We ran SCAN on IrCuAl (space group F-43m) and found that its density of states within about 0.2 eV of the Fermi level is 0.446 states/eV per atom and its mean Fermi velocity is 4.877 10⁵ m/s.